DFT results

crystal, case, method, A_iso(¹³C) [MHz], ¹³C anisotropic hyperfine parameter b (A∥ = a + 2b) [MHz], Voronoi spin population of the atom [electrons], site-projected net spin of s character (PAW sphere) [electrons], l = 1 component of the spin population in the atom's PAW sphere [electrons]
diamond (carbon), "substitutional beryllium dopant (Be_C), charge 0, spin 1, about Cs symmetry, nucleus: C with 4 C at 1.50 to 1.55 Å, 1.5 Å from the atom with the most spin, mean of 2 alike, the higher in isotropic coupling's size of 2 such", hybrid DFT (HSE06), -5.31, 1.43, 0.009, -0.001, 0.003